With r2SCAN, we obtain for Au2Cu (space group I4/mmm) a heat of formation of -0.05 eV per atom.